compound  space group  system  functional  remark  result
the gas-phase protolysis Cu(hfac)(vtms) + HI → Cu(vtms)I + Hhfac  -  Hhfac: hexafluoroacetylacetone (enol), hfac: hexafluoroacetylacetonate, vtms: vinyltrimethylsilane, SiC5H12  r2SCAN-D4//ωB97X-D3(BJ)  the same calculation in ωB97M-V missed its lab check on transition metals' reaction enthalpies  reaction enthalpy at 298 K 7.2 kJ/mol
thermal ALD of CuAl on Al/Cu-terminated η2-CuAl(001) (axes b < c < a) from [CuCl]3, then Al(N(CH3)2)3, then H2  -  doses: 10 Pa for 2 s then 100 Pa for 10 s then 100 Pa for 10 s, with 5 s purges  a mean-field microkinetic model on RPBE//rev-vdW-DF2 (worse than guessing on published processes)  this model missed its lab check; growth may be false or begin too cold, as the functionals may put it too far downhill; growth from the precursor alone may be false; saturation is unsure, as dense layers rebuild the surface; unlimited, CVD-like growth from an endless supply of gas, off the film's composition; the amount may depend on the film's assumed reach; the co-reactant alone keeps depositing its own metal  net Al growth per cycle (200 °C) 12000 atoms/nm²; net Cu growth per cycle (200 °C) 69 atoms/nm²; net Al growth per cycle (300 °C) 180000 atoms/nm²; net Cu growth per cycle (300 °C) 68 atoms/nm²; net Al growth per cycle (400 °C) 39000 atoms/nm²; net Cu growth per cycle (400 °C) 69 atoms/nm²
SnS-type SnSiSeTe monolayer with Si and Te on top and Sn and Se on the bottom  -  relaxed from a polar start  PBEsol  not checked against measurements; another form is lower than the polar one  effective charge of a metal atom over its polar displacement 7.0 e
bare Ge(100), with buckled dimers (p(2×2))  -  surface Ge atom (bonded to 3 Ge, and to C of the adsorbate; 0.5 Å below the adsorbate-free surface's top heavy atom; one of 2 alike) beside intact adsorbed C2H4, coverage 0.78 per nm²  r2SCAN on r2SCAN+rVV10 geometries  -  Bader charge of Ge (ground state) 0.27 e; Bader charge of Ge (with the core hole, counting its charge) -0.05 e; range of the initial-state Ge 3d5/2 shifts over the like atoms (highest less lowest) 0.22 eV
ferroelectric lithium metatantalate  No. 161  tin on the tantalum site (Sn(Ta)), in the growth that favours it most, with chemical potentials relative to the elements of -3.41 eV for Sn and -8.51 eV for Ta  r2SCAN with HSE06 band edges  not checked against measurements  formation energy with Fermi level at valence band top (charge +1) 1.07 eV
oxygen-vacancy–hydrogen complex near the interface of Al₂O₃-capped GaN(0001)  -  2.7 Å into the amorphous Al2O3 from interface 1, the Ga face, (0001), of GaN against Al2O3  HISS  one site in one model; a nearby site is lower; a lower state of another sort isn't counted; includes a wider rearrangement of the stack; not checked against measurements  binding energy (positive if bound) relative to a free H atom (Fermi level at the CBM of GaN) 2.79 eV
reaction Sc(MeCp)3* → Sc(MeCp)2* + (MeCp)* on Al/Sc-terminated Al3Sc(111) precovered with 6.9 CH3 per nm²  -  2.03 nm² cell  harmonic transition-state theory on optB88-vdW//rev-vdW-DF2  the same calculation in rev-vdW-DF2 missed its lab check on clean surfaces' barriers; only an estimate, as no saddle converged; may be too fast, as any rise to the separated fragments isn't counted  log10 of the forward rate constant in s⁻¹ (200 °C) -7.7; log10 of the forward rate constant in s⁻¹ (300 °C) -4.1; log10 of the forward rate constant in s⁻¹ (400 °C) -1.6; log10 of the reaction probability per collision from the gas (300 °C, if the layer doesn't block it) -16.3
hydroxylated (1̄11) surface of monoclinic HfO₂ with 2.3 terminal OH/nm² and 2.3 bridging OH/nm²  -  band of the rock of CH3 bonded to C (mixed with the twist of CH2 bonded to C and Zn; the lower in wavenumber of 2 such; 2 modes per cell) at the reacting site after the step O-H* + ZnEt2 → O-ZnEt* + C2H6, 1.3 nm² cell  r2SCAN+rVV10  such values missed their lab check in r2SCAN+rVV10; the product may have lower forms  harmonic wavenumber of the band's lowest mode 926 cm-1; harmonic wavenumber of the band's highest mode 956 cm-1
bare (0001)-oriented Ru  -  band of the Ru-C stretch of CH2 bonded to C and Ru (mixed with the skeletal bend at CH bonded to two C, Pt and Ru; one mode per cell) at the reacting site after the step Pt(MeCp)Me3 → C9H15Pt* + H* (Pt(MeCp)Me3 dissociates at a C-H bond of the ring's methyl), 1.0 nm² cell  rev-vdW-DF2  not checked against measurements; the product may have lower forms  infrared intensity (per cell, field normal to the surface) 16 km/mol
cubic Y2O3  Ia-3  Hf on Y's site next to interstitial O, charge 0, spin 1/2, on the Y site with 6 O at a mean 2.28 Å, about C1 symmetry, nucleus: Y with 7 O at 2.24 to 2.49 Å, 2.29 Å from the atom with the most spin  r2SCAN on HSE06 geometries  this charge is never the stable one; the isotropic part lacks core polarization  isotropic ⁸⁹Y hyperfine coupling a 5.71 MHz; axial ⁸⁹Y hyperfine coupling b (A∥ = a + 2b) -0.70 MHz
CH₃OH* → CH₃* + OH* on molybdenum(321) with a preadsorbed acac layer of 1.8 acac per nm²  -  1.67 nm² cell, acac: acetylacetonate  RPBE//rev-vdW-DF2  the layer has a lower arrangement that the search missed; the program warned about an electronic state  activation barrier from the adsorbed reactant 0.83 eV; reverse activation barrier from the separately adsorbed products 2.87 eV
amorphous indium gallium zinc oxide with an atomic ratio of In:Ga:Zn = 1:4:1  -  O atom (bonded to 2 In and 1 Ga; 2.92 Å from the defect) at an O vacancy holding one H (charge +1; as H on metal; the missing O was bonded to 1 In and 2 Ga; nearest metals Ga at 2.0 Å, In at 2.1 Å, Ga at 2.2 Å, Ga at 3.1 Å and In at 3.6 Å)  HSE06 on r2SCAN geometries  such values missed their lab check; a learned potential made the glass  quadrupole coupling C_Q of ¹⁷O 4.84 MHz
indium gallium oxide (amorphous, 1 In per 5 Ga)  -  In atom (bonded to 6 O; 4.00 Å from the defect) at an O vacancy holding one H (charge +1; as H on metal; the missing O was bonded to 1 In and 2 Ga; nearest metals Ga at 2.0 Å, In at 2.1 Å, Ga at 3.0 Å, Ga at 3.1 Å and Ga at 3.6 Å)  LAK on r2SCAN geometries  such values missed their lab check, which had only other elements; a learned potential made the glass  quadrupole coupling C_Q of ¹¹⁵In 188 MHz
Gd-substituted polar orthorhombic Hf₀.₅Zr₀.₅O₂ with Gd on 12.5% of cation sites and 3.12% of the O sites vacant to compensate it  -  (001) film at +2% biaxial strain, one quasi-random Hf14Zr14Gd4O62 cell, lowest unconstrained path found for polarization reversal in 32 formula units  r2SCAN+rVV10  not checked against measurements  switching barrier 30.0 meV per formula unit
gas-phase protolysis Ni(CH2CHCH2)Cp + CH3C(O)OH → Ni(CH3C(O)O)Cp + CH3CHCH2  -  -  PW6B95-D3(BJ)//ωB97X-D3(BJ)  the same calculation in ωB97M-V missed its lab check on activation energies  activation enthalpy at 298 K (from separated reactants, triplet path) 32.4 kJ/mol
oxidation of the Si–H bond in Si(OH)₃-H by ClO⁻ in water  -  3 further explicit waters, etchant at 1 mol/L, multistep oxidation  r2SCAN-D4/SMD//B3LYP-D4  this method missed its lab check; the change with temperature is unreliable; only the oxidant's O transfer was searched, and its Cl transfer may be much faster  log10 of the Eyring rate per bond in s⁻¹ (80 °C, 1 mol/L of etchant) 6.8